First-principles data

PtSr4 (space group P2/m) (cell parameters taken from Ba4Pt) was studied in GAM, where its density of states within about 0.2 eV of the Fermi level equals 0.775 states/eV per atom.
Within r2SCAN+D3(BJ), Sc4OSe3 (space group Cmmm) (cell parameters taken from Sc4CSe3) (remark: doubtful: the average over energy may be far from the value at the Fermi level itself, and can even change the other way) is found to have a density of states within about 0.2 eV of the Fermi level of 0.409 states/eV per atom.
AlAu2Ta (space group P63/mmc) was studied in GGA-PBEsol, where its density of states within about 0.2 eV of the Fermi level equals 0.456 states/eV per atom, its shear modulus (Hill average) equals 38.85 GPa, its Young's modulus (Hill average) equals 108.7 GPa, its elastic constant C11 equals 226.4 GPa, its elastic constant C12 equals 189.6 GPa and its elastic constant C13 equals 120.6 GPa.
Within rev-vdW-DF2, AlAgTe2 (space group Pmn21) ((100) plane strained biaxially by -1.6%) is found to have a density of states within about 0.2 eV of the Fermi level of 0.040 states/eV per atom, an energy relative to the unstrained cell of 3.134 meV/atom and a mean in-plane stress, positive in tension of -0.943 GPa.
CrGa (space group P213) was studied in DFT-LDA (remark: not the ground state; doubtful), where its density of states within about 0.2 eV of the Fermi level equals 1.048 states/eV per atom.
Within rSCAN, PdSnF6 (space group R-3) (+1.5% biaxial strain in the (0001) plane) is found to have a density of states within about 0.2 eV of the Fermi level of 0.868 states/eV per atom.
Within HSE06 hybrid DFT, Er2LaNC2 (space group P-3m1) is found to have a density of states within about 0.2 eV of the Fermi level of 0.350 states/eV per atom, a spin polarisation near the Fermi level of -96.99 % and a largest spin moment on one atom of 3.030 μB.
Within DFT-LDA, Ge3C (space group P3m1) is found to have a density of states within about 0.2 eV of the Fermi level of 0.205 states/eV per atom, a mean Fermi velocity of 4.714 10⁵ m/s, a shear modulus (Hill average) of 59.67 GPa, a Young's modulus (Hill average) of 150.2 GPa, an elastic constant C11 of 166.4 GPa and an elastic constant C12 of 66.90 GPa.
WMo3N2 (space group Pmm2) (-1% axial strain in the [001] direction) was studied in GGA-PBEsol, where its density of states within about 0.2 eV of the Fermi level equals 0.369 states/eV per atom, its energy relative to the unstrained cell equals 1.892 meV/atom and its uniaxial stress, positive in tension equals -5.183 GPa.
Within r2SCAN meta-GGA, Ta2ZrCN2 (space group I4mm) is found to have a density of states within about 0.2 eV of the Fermi level of 0.280 states/eV per atom, a Drude plasma energy (mean over directions) of 7.665 eV, a Drude plasma energy (in the basal plane) of 9.259 eV, a Drude plasma energy (along c) of 2.188 eV, a resistivity times mean free path, ρλ (mean over directions) of 8.348 10⁻¹⁶ Ω m² and a resistivity times mean free path, ρλ (in the basal plane) of 5.771 10⁻¹⁶ Ω m².
PbBeSb2 (space group I-42d) ((100)-plane biaxial strain: +2%, cell clamped out of plane) was studied in AM05, where its density of states within about 0.2 eV of the Fermi level equals 0.150 states/eV per atom, its energy relative to the unstrained cell equals 6.899 meV/atom and its mean in-plane stress, positive in tension equals 1.855 GPa.
Zn2Ni2WTi (space group P-3m1) was studied in AM05, where its density of states within about 0.2 eV of the Fermi level equals 0.425 states/eV per atom.
AlZnCuNi (space group F-43m) (cell parameters taken from PdCuZnAl) was studied in GGA-PBEsol, where its density of states within about 0.2 eV of the Fermi level equals 0.360 states/eV per atom, its mean Fermi velocity equals 8.831 10⁵ m/s and its largest spin moment on one atom equals 0.000 μB.
cubic BaFeO3 (space group Pm-3m) (at 6 GPa) was studied in GGA-PBEsol, where its density of states within about 0.2 eV of the Fermi level equals 0.225 states/eV per atom, its spin polarisation near the Fermi level equals -26.04 % and its largest spin moment on one atom equals 2.712 μB.
La3YBi4 (space group Cmmm) was studied in HSE06 hybrid DFT, where its density of states within about 0.2 eV of the Fermi level equals 0.084 states/eV per atom.
Within PBEsol+SOC, SnWS2Se2 (space group P-3m1) is found to have a density of states within about 0.2 eV of the Fermi level of 0.245 states/eV per atom.